PBE gives NbSiC2 (P63mc) (under 5 GPa pressure) a density of states N(E) averaged over approximately EF ± 0.2 eV of 0.414 states/eV per atom.
PBE gives Ni2InSb (Pmn21) (under +5.4% shear between [001] and [010]) (remark: doubtful: the k-mesh, or the interpolation on it, may be too coarse) a density of states N(E) averaged over approximately EF ± 0.2 eV of 0.396 states/eV per atom.
PBEsol predicts that ZrNb3WC5 (R3m) has a density of states N(E) averaged over approximately EF ± 0.2 eV of 0.315 states/eV per atom.
r2SCAN+rVV10 gives Ga3N2Sb (P3m1) (remark: doubtful: the k-mesh, or the interpolation on it, may be too coarse) a density of states N(E) averaged over approximately EF ± 0.2 eV of 0.172 states/eV per atom.
rev-vdW-DF2 gives ReSTe (R3m) (+2% biaxial strain parallel to (0001), zero out-of-plane strain) a density of states N(E) averaged over approximately EF ± 0.2 eV of 0.902 states/eV per atom and a mean magnitude of the group velocity on the Fermi surface of 2.534 10⁵ m/s.
PBE predicts that CdInTeSe (P4/mmm) (+3% uniaxial strain along [110]) has a density of states N(E) averaged over approximately EF ± 0.2 eV of 0.229 states/eV per atom and a mean magnitude of the group velocity on the Fermi surface of 11.13 10⁵ m/s.
AM05 gives rock-salt zirconium nitride a density of states N(E) averaged over approximately EF ± 0.2 eV of 0.328 states/eV per atom and a mean magnitude of the group velocity on the Fermi surface of 10.32 10⁵ m/s.
PBEsol gives Sb2TiAlO6 (Pmm2) a density of states N(E) averaged over approximately EF ± 0.2 eV of 0.200 states/eV per atom, a spin polarisation near the Fermi level of 54.34 % and a largest on-site spin moment of 0.517 Bohr magnetons.
PW91 predicts that TaReSe4 (P-6m2) has a density of states N(E) averaged over approximately EF ± 0.2 eV of 0.761 states/eV per atom.
LDA (VWN) gives ThFe2 (Fd-3m) (under 12 GPa pressure) a density of states N(E) averaged over approximately EF ± 0.2 eV of 1.496 states/eV per atom, a spin polarisation near the Fermi level of -49.20 % and a largest on-site spin moment of 1.484 Bohr magnetons.
PBE predicts that δ-WN (P-6m2) (+1.6% biaxial strain in the (0001) plane) has a density of states N(E) averaged over approximately EF ± 0.2 eV of 0.529 states/eV per atom, a mean magnitude of the group velocity on the Fermi surface of 6.807 10⁵ m/s and an average in-plane stress (σxx + σyy)/2 (tensile > 0) of 9.282 GPa.
PW91 gives cubic barium metaplumbate (remark: doubtful) a density of states N(E) averaged over approximately EF ± 0.2 eV of 0.117 states/eV per atom.